{"compound": "calcite LuBO3", "space_group": "R-3c", "system": "at 300 K", "method": "DFT-r2SCAN", "lattice thermal conductivity (a) [W/(m K)]": 8.6, "lattice thermal conductivity (b) [W/(m K)]": 8.6, "lattice thermal conductivity (c) [W/(m K)]": 9.5}
{"compound": "ULu₆O₁₂", "space_group": "No. 148", "system": "at 600 K", "method": "DFT-r2SCAN", "lattice thermal conductivity [W/(m K)]": 2.7, "isotopically pure lattice thermal conductivity [W/(m K)]": 2.7, "lattice thermal conductivity in 100 nm grains [W/(m K)]": 2.1, "lattice thermal diffusivity [mm²/s]": 0.92, "isochoric heat capacity [MJ/(m³ K)]": 2.92, "heat capacity weighted anharmonic linewidth percent of frequency": 4.7}
{"compound": "La₂SiO₅", "space_group": "No. 14", "system": "at 300 K", "method": "DFT-r2SCAN", "lattice thermal conductivity (a) [W/(m K)]": 2.4, "lattice thermal conductivity (b) [W/(m K)]": 1.9, "lattice thermal conductivity (c) [W/(m K)]": 1.6}
{"compound": "PdZnO₃", "space_group": "No. 148", "system": "at 300 K", "method": "DFT-r2SCAN", "lattice thermal conductivity [W/(m K)]": 12, "isotopically pure lattice thermal conductivity [W/(m K)]": 12, "lattice thermal conductivity in 100 nm grains [W/(m K)]": 6.6, "lattice thermal diffusivity [mm²/s]": 3.9, "isochoric heat capacity [MJ/(m³ K)]": 2.96, "heat capacity weighted anharmonic linewidth percent of frequency": 1.2}
{"compound": "1T-VCl₂", "system": "at 300 K", "method": "r2SCAN+U+rVV10", "lattice thermal conductivity (a) [W/(m K)]": 20, "lattice thermal conductivity (b) [W/(m K)]": 20, "lattice thermal conductivity (c) [W/(m K)]": 1.7}
{"compound": "YScO2(O2)", "space_group": "Cm", "system": "at 600 K", "method": "DFT-r2SCAN", "lattice thermal conductivity (a) [W/(m K)]": 6.4, "lattice thermal conductivity (b) [W/(m K)]": 5.7, "lattice thermal conductivity (c) [W/(m K)]": 5.2}
{"compound": "Al₄P₆S₁₈", "space_group": "No. 5", "system": "at 300 K", "method": "r2SCAN+rVV10", "lattice thermal conductivity (a) [W/(m K)]": 7.9, "lattice thermal conductivity (b) [W/(m K)]": 7.9, "lattice thermal conductivity (c) [W/(m K)]": 2.5}
{"compound": "Sn₅Se₇", "space_group": "No. 12", "system": "at 300 K", "method": "r2SCAN+rVV10", "lattice thermal conductivity [W/(m K)]": 0.97, "isotopically pure lattice thermal conductivity [W/(m K)]": 0.98, "lattice thermal conductivity in 100 nm grains [W/(m K)]": 0.84, "lattice thermal diffusivity [mm²/s]": 0.64, "isochoric heat capacity [MJ/(m³ K)]": 1.51, "heat capacity weighted anharmonic linewidth percent of frequency": 3.7}